Calculated properties

Li4Ca3Si2N6 (space group C2/m), neutral Si-on-Li antisite, 30-atom cell, from the pure elements | r2SCAN | energy of formation: 4.16 eV
rhombohedral CaIn$_{2}$PbBr$_{6}$ (space group No. 146) | PBEsol | formation energy per atom: -1.23 eV atom⁻¹
monoclinic Ta$_{2}$W$_{3}$Si$_{10}$(001) (space group No. 12), 10.2 Å film | PBEsol | surface energy per unit area: 2.35 J/m²
Mg4Ir2GeSi (space group P-6m2), Ga substituting for Ge, 1 in 4 | HSE06 | substitutional energy: 0.23 eV